1. an extra Al atom in amorphous SiO2 of ordinary density, built by bond switching, charge +3, mean over cells' lowest sites: r²SCAN (remark: this method missed its lab check; the glass is a bond-switching model) nearest-neighbor distance of Al 1.82 Å
2. an extra Al atom in amorphous HfSiO4, charge +1, mean over cells' lowest sites: r²SCAN (remark: this method missed its lab check; a learned potential made the glass) nearest-neighbor distance of Al 1.76 Å